Simulation summary

Cu2HgSiSe4 (I-4) by MACE-MPA-0+D3(BJ) (machine-learned potential) → lowest zone-center optical phonon frequency (negative if imaginary) 41.48 1/cm